{"compound": "Ho6FeBi2", "space_group": "P-62m", "method": "r2SCAN+rVV10", "remark": "4f moments left out; the magnetic order is undecided", "magnetic moment [Bohr magnetons per atom]": 0.05}
{"compound": "FeB-type NiY", "method": "r2SCAN", "magnetic moment [Bohr magnetons per atom]": 0.00}
{"compound": "LuPt2Si", "space_group": "Pnma", "method": "PBEsol", "magnetic moment [Bohr magnetons per atom]": 0.00}
{"compound": "magnesium zirconium carbide MgZr₄C₃", "space_group": "R3̄m", "method": "r2SCAN", "magnetic moment [Bohr magnetons per atom]": 0.00}
{"compound": "ScGa₂ intermetallic", "space_group": "Cmmm", "method": "r2SCAN+rVV10", "magnetic moment [Bohr magnetons per atom]": 0.00}
{"compound": "zinc tin nitride (ZnSnN₂)", "space_group": "Pmc2₁", "method": "r2SCAN", "magnetic moment [Bohr magnetons per atom]": 0.00}
{"compound": "hafnium tin oxide Hf₃SnO₈", "space_group": "P1̄", "method": "HSE06", "magnetic moment [Bohr magnetons per atom]": 0.00}
{"compound": "Al₁₅As₁₆S₄₈Tl", "space_group": "Cm", "method": "optB86b-vdW", "magnetic moment [Bohr magnetons per atom]": 0.00}